AuInGeS3 (Cmcm, #63), n-type carriers / HSE06+SOC / peak thermoelectric power factor per relaxation time at 300 K: 12 ×10¹⁰ W/(m K² s) / peak thermoelectric power factor per relaxation time at 600 K: 37 ×10¹⁰ W/(m K² s) / peak thermoelectric power factor per relaxation time at 900 K: 65 ×10¹⁰ W/(m K² s)
B (Pnnm, #58), p-type conduction / HSE06+SOC / peak thermoelectric power factor per relaxation time at 300 K: 17 ×10¹⁰ W/(m K² s) / peak thermoelectric power factor per relaxation time at 600 K: 51 ×10¹⁰ W/(m K² s) / peak thermoelectric power factor per relaxation time at 900 K: 89 ×10¹⁰ W/(m K² s)
ordered MoSe0.5S1.5 (P-6m2, #187), n-type carriers / r²SCAN+SOC (remark: The undoped crystal's own electrons and holes change the coefficient by 10 μV/K or more up to 10¹⁹ per cm³ at 900 K, and the second set's often at heavier doping and lower temperature too. Those values hang on the gap, and on giving electrons and holes the same relaxation time. r2SCAN usually makes a gap too narrow) / peak thermoelectric power factor per relaxation time at 300 K: 13 ×10¹⁰ W/(m K² s) / peak thermoelectric power factor per relaxation time at 600 K: 34 ×10¹⁰ W/(m K² s) / peak thermoelectric power factor per relaxation time at 900 K: 57 ×10¹⁰ W/(m K² s)
K(HF)(H2PO4) (P2_1/c, #14), p-type conduction / r²SCAN+SOC (remark: The holes are so heavy that they may hop rather than move in bands, which the calculation assumes) / peak thermoelectric power factor per relaxation time at 300 K: 2.9 ×10¹⁰ W/(m K² s) / peak thermoelectric power factor per relaxation time at 900 K: 2.4 ×10¹⁰ W/(m K² s)